Simulation summary

Crystal	Space group	Functional	Result
LaYNi2B2N2	P4mm	DFT-r2SCAN	⟨q_Bader⟩(La) 1.72 e; ⟨q_Bader⟩(Y) 1.91 e; ⟨q_Bader⟩(Ni) -0.19 e; ⟨q_Bader⟩(B) 0.46 e; ⟨q_Bader⟩(N) -2.09 e
VTe4Br	C2/c	r2SCAN+rVV10	⟨q_Bader⟩(V) 1.10 e; ⟨q_Bader⟩(Te) -0.14 e; ⟨q_Bader⟩(Br) -0.55 e